GGA-PBEsol gives a neutral N vacancy (next to 6 Mo) in WMo3N4 (P-6m2) (32-atom cell) a DOS near E_F (about ±0.4 eV) of 0.411 states/eV per atom. LDA gives tungsten molybdenum telluride (WMoTe4) (#12) (remark: doubtful) a hole conductivity effective mass (directional harmonic mean) of 1.520 m0. AM05 gives Cu substituting for Cr (CuCr) in chromium boride (CrB) (#63) (site fraction 1/12) a DOS near E_F (about ±0.4 eV) of 0.661 states/eV per atom. GGA-PBE predicts that the (110) surface plane of lithium barium nitride (Li4BaN2) (#141) (film thickness 6.8 Å) has a surface energy γ of 1.12 J/m^2. WC predicts that rhombohedral As has a DOS near E_F (about ±0.4 eV) of 0.143 states/eV per atom. BLYP gives the (001) surface plane of lithium platinum boride (Li2Pt3B) (#212) (film thickness 5.1 Å) (remark: doubtful: it includes the strain energy of another functional's geometry) a surface energy γ of 1.14 J/m^2. GGA-PBEsol gives MnFe2Co intermetallic (#99) a volume per atom of 10.9 A^3/atom. GGA-PBE gives Al8C3Si3 (#8) a volume per atom of 15.9 A^3/atom.